Calculated properties

At the r²SCAN level, IrO2(110) (No. 136) shows an adsorption energy E_ads of H at the r2SCAN level of -1.384 eV.
At the r²SCAN level, Ir2Co3(31-1) (No. 12) shows an adsorption energy E_ads of H at the r2SCAN level of -0.571 eV.
At the r²SCAN level, W13Ta3(110) (No. 221) (slab: large) shows an adsorption energy E_ads of H at the r2SCAN level of -0.96 eV, an adsorption energy E_ads of Cl at the r2SCAN level of -2.14 eV and a hydrogen adsorption energy minus chlorine adsorption energy with the r2SCAN meta-GGA functional of 1.18 eV.
At the r²SCAN level, ordered Hf0.5Zr0.5B2 (No. 47) shows an adsorption energy E_ads of H at the r2SCAN level of -1.05 eV, an adsorption energy E_ads of N at the r2SCAN level of -1.76 eV and a hydrogen adsorption energy minus nitrogen adsorption energy with the r2SCAN meta-GGA functional of 0.71 eV.
At the r²SCAN level, VSiO3(110) (No. 15) shows an adsorption energy E_ads of H at the r2SCAN level of -0.98 eV, an adsorption energy E_ads of N at the r2SCAN level of -1.33 eV and a hydrogen adsorption energy minus nitrogen adsorption energy with the r2SCAN meta-GGA functional of 0.351 eV.
According to r²SCAN, 6H-RuBaO3(10-10) (No. 194) has an adsorption energy E_ads of H at the r2SCAN level of -1.024 eV, a r2SCAN-calculated adsorption energy E_ads for CO of -2.02 eV and a difference in adsorption energy (H minus CO) at the r2SCAN level of 1.00 eV.
According to r²SCAN, Ru3TaSi2(103) (No. 123) has an adsorption energy E_ads of H at the r2SCAN level of -1.075 eV.
According to r²SCAN, Rh4La2CaGe3(001) (No. 115) has an adsorption energy E_ads of H at the r2SCAN level of -0.73 eV, an adsorption energy E_ads of S at the r2SCAN level of -2.673 eV and a hydrogen adsorption energy minus sulfur adsorption energy with the r2SCAN meta-GGA functional of 1.95 eV.
At the r²SCAN level, V2WCr (Immm) shows an adsorption energy E_ads of H at the r2SCAN level of -1.18 eV, an adsorption energy E_ads of S at the r2SCAN level of -3.71 eV and a hydrogen adsorption energy minus sulfur adsorption energy with the r2SCAN meta-GGA functional of 2.53 eV.
At the r²SCAN level, PaN(100) (No. 225) shows an adsorption energy E_ads of H at the r2SCAN level of -0.43 eV, an adsorption energy E_ads of S at the r2SCAN level of -2.55 eV and a hydrogen adsorption energy minus sulfur adsorption energy with the r2SCAN meta-GGA functional of 2.12 eV.
According to r²SCAN, CoZrSc2(010) (No. 63) (slab: large) has an adsorption energy E_ads of H at the r2SCAN level of -1.19 eV, an adsorption energy E_ads of N at the r2SCAN level of -3.07 eV and a hydrogen adsorption energy minus nitrogen adsorption energy with the r2SCAN meta-GGA functional of 1.88 eV.
At the r²SCAN level, IrBaO2(110) (No. 63) shows an adsorption energy E_ads of H at the r2SCAN level of -0.018 eV, a r2SCAN-calculated adsorption energy E_ads for CO of -1.38 eV and a difference in adsorption energy (H minus CO) at the r2SCAN level of 1.36 eV.
According to r²SCAN, Ni7B3 (P63mc) has an adsorption energy E_ads of H at the r2SCAN level of -0.556 eV, a r2SCAN-calculated adsorption energy E_ads for CO of -1.95 eV and a difference in adsorption energy (H minus CO) at the r2SCAN level of 1.39 eV.
According to r²SCAN, the (131) surface of NdNiSi2 (Cmcm) has an adsorption energy E_ads of H at the r2SCAN level of -0.274 eV, a r2SCAN-calculated adsorption energy E_ads for CO of -1.92 eV and a difference in adsorption energy (H minus CO) at the r2SCAN level of 1.65 eV.
At the r²SCAN level, Al2Ag4Y(110) (No. 139) shows an adsorption energy E_ads of H at the r2SCAN level of -0.368 eV, a r2SCAN-calculated adsorption energy E_ads for CO of -1.25 eV and a difference in adsorption energy (H minus CO) at the r2SCAN level of 0.89 eV.
At the r²SCAN level, the (112) surface of LaCo2GeN (Cmcm) shows an adsorption energy E_ads of H at the r2SCAN level of -0.95 eV, an adsorption energy E_ads of O at the r2SCAN level of -0.98 eV and a hydrogen adsorption energy minus oxygen adsorption energy with the r2SCAN meta-GGA functional of 0.03 eV.